First-principles data

Within r²SCAN, a Zn atom (bonded to 4 O; 4.00 Å from the defect) at interstitial H (charge -1; as a hydroxyl; nearest metals Ga at 2.2 Å, Ga at 2.3 Å, Ga at 2.6 Å, Zn at 2.7 Å and Ga at 2.8 Å) in melt-quenched amorphous InGaZnO4 (quench rate 270 K/ps) (remark: such values missed their lab check; a learned potential made the glass; metals trap two of the electrons, and in HSE06 such forms are almost never as stable as charge +1; includes a lasting rearrangement of the glass) is found to have a quadrupole coupling C_Q of ⁶⁷Zn of 36.9 MHz and a field-gradient asymmetry η of 0.40.